regular As-As bond near the Al2O3/As-terminated In0.5Ga0.5As(001) interface, 1.2 Å into the In0.5Ga0.5As from interface 1, the upper As-terminated (001) face of In0.5Ga0.5As against Al2O3, total charge 0, reaction: among the atoms of As-As + NH3, a step that breaks As-Al, O-Al and N-H and forms As-H; DFT-r2SCAN (remark: one path at one site in one model; the reactants have a lower arrangement; not checked against measurements); EIS relative to neutral site + NH3(g): -0.20 eV
the reaction SiH2I2* → SiHI2* + H* on Si-terminated CoSi2(111) precovered with 1.8 PF3 per nm², 1.12 nm² cell; harmonic transition-state theory on optB88-vdW//rev-vdW-DF2 (remark: the same calculation in rev-vdW-DF2 missed its lab check on clean surfaces' barriers); decadic logarithm of the forward rate coefficient in s⁻¹ at 200 °C: 6.9; decadic logarithm of the forward rate coefficient in s⁻¹ at 300 °C: 7.9; decadic logarithm of the forward rate coefficient in s⁻¹ at 400 °C: 8.6; log10 of the reverse rate constant in s⁻¹ at 300 °C, per site at unit coverages: 1.3
gaseous Mn(NH2)(CO)3, name: amidotricarbonylmanganese; CCSD(T)//ωB97X-D3(BJ) (remark: not checked against measurements; a large triples correction; a ground state's spin is unsure); adiabatic ionisation potential (AIP): 7.30 eV
lone Pd adatom at a B-type step edge on the Pd(111) surface; RPBE (remark: the same calculation in r2SCAN+rVV10 missed its lab check on metal adatoms; the slab's magnetism may be an artefact); adsorption energy at the step foot, relative to the free atom (negative = bound): -2.780 eV